DFT results

| Formula | Space group | System | Functional | Remark | Migration energy Em within the (001) plane excluding ZPE [eV] | ZPE-corrected diffusion barrier in the (001) plane [eV] |
|---|---|---|---|---|---|---|
| Ti2AlN | P63/mmc, no. 194 | migration of the O interstitial | DFT-r2SCAN | not checked against measurements | 1.68 | 1.66 |